r²SCAN gives Mn2VGa [Fm-3m] a relative change in magnetic moment per unit volumetric strain, (dM/M)/(dV/V) of 1.00 and a hydrostatic bulk modulus of 103 GPa.